Calculated properties

With r²SCAN+U, we obtain for CoTcF6 in R-3 a volume of 13 Å³/atom.
With optB86b-vdW, we obtain for Sn3Br2Cl4 in Amm2 a mass density of 4.54 g/cm³ and a formation energy ΔE_cp relative to the most competing phases of 23 meV per atom.
With r²SCAN+U, we obtain for Fe2O3 (diiron trioxide) in Pnnm a calculated direct band gap of 2.48 eV. When Fe2O3 (corundum, R-3c) is measured, the smallest direct gap is 2.58 eV (photoelectrochemical spectral response).
With r²SCAN, we obtain for MgNbCo2 in Fm-3m a net spin moment of 0.0 μ_B/atom.
With HSE, we obtain for K2TcO4 in I4/mmm a volume of 15 Å³/atom.
With PBEsol+DMFT at 600 K, paramagnetic, we obtain for Ruddlesden–Popper Sr4V3O10 a DFT+DMFT mass enhancement factor of 2.4, a DMFT electronic specific heat coefficient per formula unit of 61.6 mJ/(mol K²), a maximum instantaneous local moment along a single axis (DMFT) of 1.79 μB, a DMFT long-time local moment along one axis in the paramagnetic state, maximum over sites of 1.0 μB and a DMFT gap in the paramagnetic phase of 0.0 eV.
With r²SCAN, we obtain for Y2MgCu2 in P4/mbm a shear modulus of elasticity of 13 GPa and a Young's modulus of 35 GPa.
Calculations on (AsCl3)(BrCl)(Cl2) in P-1 with r²SCAN+rVV10 yield a mass density of 2.60 g/cm³ and a cohesive energy per atom of 2.05 eV/atom.